First-principles data

When a (112̄0)-oriented surface of rhombohedral MoSiC₂ (space group R3m) (film thickness 4.7 Å) is calculated with DFT-PBE, the density of electronic states g(E) within roughly 0.2 eV on either side of the Fermi level is 0.416 states/eV per atom.
When a (112̄0)-oriented surface of trigonal barium disilicide (film thickness 8.1 Å) is calculated with DFT (LDA), the density of electronic states g(E) within roughly 0.2 eV on either side of the Fermi level is 0.379 states/eV per atom.
When the (001) surface of B33 ZrNi (space group Cmcm) (6.1 Å film) is calculated with SCAN, the density of electronic states g(E) within roughly 0.2 eV on either side of the Fermi level is 0.972 states/eV per atom.
When a (110) film of TiO2 (about 12 Å thick, with S for the outermost O) is calculated with DFT-PBEsol (remark: doubtful), the density of electronic states g(E) within roughly 0.2 eV on either side of the Fermi level is 0.176 states/eV per atom.
We ran DFT-PBEsol on a (001) film of Si (about 10 Å thick, with Pb for the outermost Si) (remark: doubtful) and found that its density of electronic states g(E) within roughly 0.2 eV on either side of the Fermi level is 0.336 states/eV per atom.
We ran DFT-PBE on monoclinic NiCu₅ (space group C2/m) and found that its density of electronic states g(E) within roughly 0.2 eV on either side of the Fermi level is 0.433 states/eV per atom.
When the (100) surface of D023 ZrAl3 (space group I4/mmm) (6.0 Å film) is calculated with DFT-r2SCAN, the density of electronic states g(E) within roughly 0.2 eV on either side of the Fermi level is 0.644 states/eV per atom.
We ran DFT (LDA) on the (11-20) surface of SrAlGe (space group P-6m2) (6.5 Å film) and found that its density of electronic states g(E) within roughly 0.2 eV on either side of the Fermi level is 0.386 states/eV per atom.
We ran rev-vdW-DF2 on tetragonal WGeSi (space group I4mm) and found that its density of electronic states g(E) within roughly 0.2 eV on either side of the Fermi level is 0.184 states/eV per atom and its mean carrier speed at the Fermi energy is 4.757 10⁵ m/s.
We ran optB86b-vdW on orthorhombic IrPtGeSi (space group Pmn2₁) and found that its density of electronic states g(E) within roughly 0.2 eV on either side of the Fermi level is 0.145 states/eV per atom.
We ran DFT-PBE on a (101̄0)-oriented surface of trigonal Ta₂NbC₃ (space group P3̄m1) (film thickness 5.4 Å) and found that its density of electronic states g(E) within roughly 0.2 eV on either side of the Fermi level is 0.355 states/eV per atom.
We ran DFT-PBEsol on a (101̄0)-oriented surface of hexagonal tantalum nitride (TaN) (space group P6₃/mmc) (film thickness 7.7 Å) and found that its density of electronic states g(E) within roughly 0.2 eV on either side of the Fermi level is 0.407 states/eV per atom.
We ran DFT-PBE on a (010)-oriented surface of orthorhombic ordered RuP₀.₅As₀.₅ (space group Pmc2₁) (film thickness 13.0 Å) and found that its density of electronic states g(E) within roughly 0.2 eV on either side of the Fermi level is 0.530 states/eV per atom.
We ran revPBE on cubic LiZn (space group Pm3̄m) and found that its density of electronic states g(E) within roughly 0.2 eV on either side of the Fermi level is 0.303 states/eV per atom and its mean carrier speed at the Fermi energy is 10.54 10⁵ m/s.
We ran SCAN on FeB-type hafnium monosilicide (space group Pnma) and found that its density of electronic states g(E) within roughly 0.2 eV on either side of the Fermi level is 0.213 states/eV per atom.
When a (101̄1)-oriented surface of rhombohedral AgAl (space group R3̄m) (film thickness 10.2 Å) is calculated with DFT-PBEsol (remark: doubtful), the density of electronic states g(E) within roughly 0.2 eV on either side of the Fermi level is 0.288 states/eV per atom.
We ran DFT (LDA) on the (110) surface of TiGeSi (space group F222) (4.3 Å film) and found that its density of electronic states g(E) within roughly 0.2 eV on either side of the Fermi level is 0.556 states/eV per atom.
We ran DFT-PBEsol on FePt2Ni2 (space group R-3m) and found that its density of electronic states g(E) within roughly 0.2 eV on either side of the Fermi level is 1.135 states/eV per atom, its spin polarization around the Fermi energy is -47.42 % and its highest spin magnetic moment among all atomic sites is 2.713 Bohr magnetons.
When MnNiZn2 (space group P4/mmm) is calculated with DFT (LDA), the density of electronic states g(E) within roughly 0.2 eV on either side of the Fermi level is 0.664 states/eV per atom, the mean carrier speed at the Fermi energy is 3.788 10⁵ m/s, the spin polarization around the Fermi energy is -20.51 %, the shear modulus (VRH average) is 54.88 GPa, the Young's modulus E in the Hill approximation is 147.5 GPa and the elastic stiffness constant C11 is 237.2 GPa.
We ran DFT-r2SCAN on a (010)-oriented surface of orthorhombic ordered Ta₀.₅Nb₀.₅As₀.₅P₀.₅ (space group Imm2) (film thickness 5.1 Å) and found that its density of electronic states g(E) within roughly 0.2 eV on either side of the Fermi level is 0.853 states/eV per atom.
When a (001)-oriented slab of Ba₂CuO₃ (around 13 Å in thickness, indices relative to the ordered structure's axes) is calculated with DFT (LDA) (remark: doubtful), the density of electronic states g(E) within roughly 0.2 eV on either side of the Fermi level is 0.114 states/eV per atom.
When the (001) surface of Ti7C2N5 (space group C2/m) (13.2 Å film) is calculated with DFT-PBE, the density of electronic states g(E) within roughly 0.2 eV on either side of the Fermi level is 0.340 states/eV per atom.
We ran PBE+D3(BJ) on B2 MgLa (space group Pm3̄m) and found that its density of electronic states g(E) within roughly 0.2 eV on either side of the Fermi level is 1.077 states/eV per atom and its mean carrier speed at the Fermi energy is 3.450 10⁵ m/s.
When an atomically thin sheet of hexagonal niobium disulfide (NbS₂) (space group P6₃/mmc) (thickness of 2 layers) is calculated with DFT (LDA), the density of electronic states g(E) within roughly 0.2 eV on either side of the Fermi level is 0.808 states/eV per atom.